At the r²SCAN+rVV10 level, a surface Mo atom (bonded to 10 Mo, and to Hf of the adsorbate; 0.1 Å below the adsorbate-free surface's top heavy atom) beside intact adsorbed Hf(OtBu)4 on adsorbate-free Mo (110) facet (surface coverage 0.65 nm⁻²) shows a minimum Mo–Mo bond length of 2.63 angstrom, an upper end of the Mo–Mo bond-length range of 3.27 angstrom and a length of the Mo-Hf bond to the adsorbed species of 2.78 angstrom.